## 2H-MoS2 [P63/mmc], Cl on S's site next to P on S's site, 2H polytype, at the measured lattice, charge 0, atom: Mo with 4 S at 2.39 to 2.40 Å, 1 P at 2.43 Å and 1 Cl at 2.46 Å, 2.4 Å from the defect
HSE06 ΔSCF on r2SCAN geometries results
remark: such values missed their lab check, which had only other elements
ΔBE(Mo 3d) vs. defect-free bulk: -0.10 eV

## amorphous HfO2 on monolayer MoS2, Mo atom (bonded to 5 S at 2.38 to 2.39 Å and 1 Cl at 2.45 Å; bonded to the added Cl; 3.1 Å into the monolayer MoS2 from the other interface) at Cl on S's site with added H (charge +2; 0.6 Å into the monolayer MoS2 from the interface) in a stack
r2SCAN ΔSCF on HSE06+D3(BJ) geometries results
remark: atoms' shifts narrowly missed their lab check; one small model of the interface
Mo 3d core-level shift relative to the same atom in the defect-free structure: 0.59 eV